AlOs (space group Pm-3m), unsupported nanowire of diameter 0.83 nm with its axis along [100], made, 12 atoms per repeat, as Al6Os6 by PBEsol on rescaled r²SCAN geometries (remark: functionals differ widely on its moments; its moments gain little, and may vanish with more k-points) -> largest atomic magnetic moment 0.00 μB
Ta2N (space group P-3m1), free-standing 1.24 nm thick (10-10) film, 14 atomic layers, both faces Ta-terminated and cut 0.89 Å above the next Ta layer by r2SCAN meta-GGA (remark: magnetic here, unlike the bulk, perhaps spuriously; functionals differ widely on its moments) -> largest atomic magnetic moment 0.23 μB, lowest atomic magnetic moment (negative if opposed to the largest) 0.00 μB, net sum of the atomic magnetic moments (per 14-atom cell) 0.54 μB
HfN (space group Fm-3m), free-standing 0.48 nm thick (110) film, 3 atomic layers by r2SCAN meta-GGA (remark: magnetic here, unlike the bulk, perhaps spuriously) -> largest atomic magnetic moment 0.36 μB, lowest atomic magnetic moment (negative if opposed to the largest) -0.01 μB, net sum of the atomic magnetic moments (per 6-atom cell) 0.73 μB
Al3Os2 (space group I4/mmm), free-standing (101) nanofilm (thickness 1.27 nm), 21 atomic layers, both faces Al-terminated and cut 0.59 Å above the next Al layer by RPBE on rescaled r²SCAN geometries (remark: functionals differ widely on its moments) -> largest atomic magnetic moment 0.23 μB, lowest atomic magnetic moment (negative if opposed to the largest) 0.00 μB, net sum of the atomic magnetic moments (per 21-atom cell) 0.58 μB